Simulation summary

At the GGA-PBEsol level, InGa2P2As (P3m1) shows a K_0 of 72 GPa.
According to PET-OMat-S (machine-learned potential), Fe6SnGe2Si3 (P3m1) has a K_0 of 147 GPa.
At the PET-OMat-S (machine-learned potential) level, ordered In0.5Ga0.25Al0.25Sb0.5As0.5 (Pmm2) shows a K_0 of 47 GPa.
According to r²SCAN, Ti4Fe8Sn3C (Pm-3m) has a K_0 of 213 GPa.
According to GGA-PBE, Li3NbS4 (P-43m) has a K_0 of 10 GPa.
According to PET-OMAD-S (machine-learned potential), ilmenite lithium niobate has a K_0 of 84 GPa. In experiments on LiNbO3 (trigonal, R3c), the bulk modulus is 117.38 GPa (single crystal, 298 K, Hill average of single-crystal constants, adiabatic, ultrasonic pulse).
At the SevenNet-l3i5 (machine-learned potential) level, In3AlGa2Zn3O12 (Cm) shows a K_0 of 157 GPa.
According to GGA-PBEsol, ordered Al0.25In0.75 (Pm-3m) has a K_0 of 49 GPa.
According to SevenNet-0 (machine-learned potential), Si6CSn2Ge3 (Cm) has a K_0 of 68 GPa.
At the PET-OMat-S (machine-learned potential) level, ordered CaI0.25Br1.75 (Cm) shows a K_0 of 24 GPa.
At the MEAM (force field) level, CoNi2 (P-3m1) shows a K_0 of 209 GPa.
According to DFT-LDA, ordered Ge0.5Si0.5O2 (C2221) has a K_0 of 21 GPa.
At the PET-OMat-S (machine-learned potential) level, ordered CdS0.2Se0.8 (Imm2) shows a K_0 of 46 GPa.
At the MACE-MPA-0 (machine-learned potential) level, HfTh3Pd12 (P-3m1) shows a K_0 of 157 GPa.
At the GGA-PBE level, rock-salt LuSe (Fm-3m) shows a K_0 of 83 GPa.
At the MACE-MPA-0 (machine-learned potential) level, Pt2Pd3 (Immm) shows a K_0 of 192 GPa.
At the GGA-PBE level, half-Heusler TiNiSi shows a K_0 of 156 GPa.
According to GFN1-xTB (tight binding), ordered Sn0.25Si1.25Ge0.5C (P3m1) has a K_0 of 124 GPa.
According to DFT-LDA, Mg2ZnHgSTe3 (Pmm2) has a K_0 of 48 GPa.
According to PET-OMAD-S (machine-learned potential), ordered Sn0.75Si0.25C (P-43m) has a K_0 of 148 GPa.
At the bond-order (force field) level, zinc-blende CdSe (F-43m) shows a K_0 of 52 GPa. Experimentally, CdSe (P63mc) has a bulk modulus of 53 GPa.
At the PBEsol+D3(BJ) level, BiSbSeTe2 (R3m) shows a K_0 of 56 GPa.
At the PET-OMat-S (machine-learned potential) level, Sc5InN6 (C2/m) shows a K_0 of 187 GPa.
At the PET-MAD-S 1.6 (machine-learned potential) level, LaYSi (I4/mmm) shows a K_0 of 69 GPa.
According to Stillinger-Weber (force field), ordered Cd0.5Zn0.5Te0.25Se0.75 (Fmm2) has a K_0 of 60 GPa.
At the SevenNet-0 (machine-learned potential) level, Hf2CN (P4/mmm) shows a K_0 of 256 GPa.
At the PET-OMat-S+D3(BJ) (machine-learned potential) level, K8SnPbI12 (P2/m) shows a K_0 of 13 GPa.
According to PET-MAD-S 1.6 (machine-learned potential), zinc-blende AlAs (F-43m) has a K_0 of 68 GPa. When AlAs (F-43m) is measured, the bulk modulus is 77.2 GPa.
According to PET-OMat-S (machine-learned potential), Ga3B3AsSb5 (Cm) has a K_0 of 64 GPa.
At the EAM (force field) level, Al3Cu (Pm-3m) shows a K_0 of 184 GPa.
According to PET-MAD-S 1.6 (machine-learned potential), ordered Ta0.5Nb0.5P (Pc) has a K_0 of 170 GPa.
At the PET-OMAD-S (machine-learned potential) level, Cs3RbCl2Br2 (I4/mmm) shows a K_0 of 13 GPa.